Computed values

Within DFT (r2SCAN), Ge3 Y5 in I4/mcm, no. 140 is found to have a calculated band gap of 0.00 eV. When Ge3 Y5 (P63/mcm) is measured, the band gap is 0 eV (metallic, no gap).
NaLiRuF6 in C2/c was studied in DFT (r2SCAN), where its calculated band gap equals 0.68 eV.
Within r2SCAN shifted to the HSE06 gap, SrCm$_{2}$F$_{8}$ in C2/m, no. 12 is found to have an onset of direct absorption at 1 per μm of 7.13 eV, a calculated onset above band gap of 0.12 eV, an onset of direct absorption at 10 per μm of 7.50 eV, a direct absorption at 589 nm of 0.00 per μm and an efficiency of an ideal solar cell 0.5 μm thick by direct absorption of 0.0 %.
Al1 O6 Sr2 V1 in Fm$\bar{3}$m, no. 225 was studied in DFT (r2SCAN), where its bulk modulus equals 191 GPa.